First-principles data

SevenNet-l3i5 (machine-learned potential) predicts that BaMg2LaMn (space group P4/mmm) has a formation energy of 0.2 eV per atom. DFT (LDA) predicts that strontium orthosilicate (space group I4/mmm) has a formation energy of -3.4 eV per atom. Measurements on Sr2SiO4 (phase not stated) find a formation enthalpy of -2304.5 kJ/mol (298 K). hybrid DFT (HSE06) predicts that Pd4Ir4Si3Ge (space group I4mm) has a formation energy of -0.6 eV per atom. DFT (r2SCAN) predicts that Sr2Cu2Cr2TeS5 (space group Pm) has a formation energy of -1.2 eV per atom. DFT (r2SCAN) gives CsPH (space group C2/m) a formation energy of -0.4 eV per atom. rev-vdW-DF2 gives C8H6I2N2 (space group Pca2_1) (remark: doubtful: it includes the strain energy of another functional's geometry) a formation energy of 0.0 eV per atom. DFT-PBEsol predicts that Ga2Al4N3As3 (space group P3m1) has a formation energy of -0.4 eV per atom. PET-OMat-S (machine-learned potential) gives K2ZnCdAs2 (space group P-4m2) a formation energy of -0.4 eV per atom. DFT (r2SCAN) gives Hf4Pt3Pd (space group Pm) a formation energy of -1.1 eV per atom. SCAN gives Hg3Zn3Se5Te (space group P3m1) (remark: doubtful: it includes the strain energy of another functional's geometry) a formation energy of -0.4 eV per atom. DFT (LDA) predicts that Fe2CoB2 (space group Immm) (remark: doubtful: it includes the strain energy of another functional's geometry) has a formation energy of -0.4 eV per atom. DFT (r2SCAN) predicts that CrMn2Al5 (space group I4/mmm) (remark: doubtful) has a formation energy of -0.2 eV per atom. DFT-PBEsol gives Sc2Rh4ZnPb (space group R-3m) a formation energy of -0.7 eV per atom. DFT-PBEsol predicts that rocksalt vanadium carbide has a formation energy of -0.5 eV per atom. Measurements on VC (Fm-3m) find a formation enthalpy of -100.9 kJ/mol (NaCl type). DFT (r2SCAN) predicts that Ga2Al5P4As3 (space group R3m) has a formation energy of -0.6 eV per atom. DFT-PBEsol predicts that Pb3Zn2S5 (space group I-4m2) has a formation energy of -0.4 eV per atom.